Computed values

Ca2Al2Sn2O9 (space group Pbcn) was studied in r2SCAN meta-GGA, where its net magnetic moment μ equals 0.00 μB per atom. InGa3Sb4 (space group P-43m) was studied in r²SCAN+rVV10, where its net magnetic moment μ equals 0.00 μB per atom. Within r2SCAN meta-GGA, YGaN2 (space group Pmc2_1) is found to have a net magnetic moment μ of 0.00 μB per atom. Within r2SCAN meta-GGA, Er4P3I (space group P6_3/mmc) (remark: 4f moments left out) is found to have a net magnetic moment μ of 0.00 μB per atom. Within r2SCAN meta-GGA, Sc9Ga3O2 (space group P-3m1) is found to have a net magnetic moment μ of 0.25 μB per atom. Ti5VC3 (space group C2/m) was studied in r2SCAN meta-GGA, where its net magnetic moment μ equals 0.00 μB per atom. Within r2SCAN meta-GGA, HfSi (space group Cmcm) is found to have a net magnetic moment μ of 0.00 μB per atom. Ca23Hf4SnO32 (space group Amm2) was studied in r²SCAN0, where its net magnetic moment μ equals 0.00 μB per atom. Within r2SCAN meta-GGA, Zr5Se8 (space group C2/m) is found to have a net magnetic moment μ of 0.00 μB per atom. Within r²SCAN+rVV10, CaSc2Te4 (space group C2/m) is found to have a net magnetic moment μ of 0.00 μB per atom. TaMo2Be2 (space group P4/mbm) was studied in r2SCAN meta-GGA, where its net magnetic moment μ equals 0.00 μB per atom. Within r²SCAN+rVV10, MgIn2Se2S2 (space group R-3m) is found to have a net magnetic moment μ of 0.00 μB per atom. Y3CBi (space group Pm-3m) was studied in r2SCAN meta-GGA, where its net magnetic moment μ equals 0.00 μB per atom. CoMnAs2O6 (space group C2/c) was studied in r²SCAN+U (remark: the magnetic order is undecided), where its net magnetic moment μ equals 0.60 μB per atom. Y2InAl2 (space group Cmmm) was studied in r2SCAN meta-GGA, where its net magnetic moment μ equals 0.00 μB per atom. V5As3 (space group Pnma) was studied in r²SCAN+rVV10, where its net magnetic moment μ equals 0.25 μB per atom. Within r²SCAN+rVV10, Ba5Al2Sb6 (space group Pbam) is found to have a net magnetic moment μ of 0.00 μB per atom. Lu2O2S (space group P-3m1) was studied in HSE06 hybrid DFT, where its net magnetic moment μ equals 0.00 μB per atom. Nb5Mo (space group P4/mmm) was studied in r2SCAN meta-GGA, where its net magnetic moment μ equals 0.00 μB per atom. Within r²SCAN+rVV10, Ag18Bi5PtSe18 (space group P1) is found to have a net magnetic moment μ of 0.00 μB per atom. MgZn3Ga2 (space group Immm) was studied in r²SCAN+rVV10, where its net magnetic moment μ equals 0.00 μB per atom. Within r2SCAN meta-GGA, Zr2CdC (space group P63/mmc) is found to have a net magnetic moment μ of 0.00 μB per atom. InSbO4 (space group Cmmm) was studied in r2SCAN meta-GGA, where its net magnetic moment μ equals 0.00 μB per atom. La3Ag4Sn4 (space group Immm) was studied in r2SCAN meta-GGA, where its net magnetic moment μ equals 0.00 μB per atom. Nd11Ir4Tl9 (space group Cmmm) was studied in r2SCAN meta-GGA (remark: 4f moments left out), where its net magnetic moment μ equals 0.00 μB per atom. Within r2SCAN meta-GGA, SrPt2Zn9 (space group I4_1/amd) is found to have a net magnetic moment μ of 0.00 μB per atom. Within r2SCAN meta-GGA, Pd3Tl2Se2 (space group R-3m) is found to have a net magnetic moment μ of 0.00 μB per atom. CrVW2O8 (space group C2/m) was studied in r²SCAN+U, where its net magnetic moment μ equals 0.58 μB per atom. SrNi4As2 (space group R-3m) was studied in r²SCAN+rVV10, where its net magnetic moment μ equals 0.00 μB per atom. Within r2SCAN meta-GGA, Lu24Cu7FeO48 (space group P-1) (remark: the magnetic order is undecided) is found to have a net magnetic moment μ of 0.04 μB per atom. Within r²SCAN+rVV10, Cu8Ge (space group I4/mmm) is found to have a net magnetic moment μ of 0.00 μB per atom. InSbTe3 (space group R-3m) was studied in r²SCAN+rVV10, where its net magnetic moment μ equals 0.00 μB per atom.